Calculated properties

[PBEsol] Ac2HfN2O2 [I4/mmm] (remark: doubtful): directionally averaged hole effective mass (harmonic mean) = 0.342 mₑ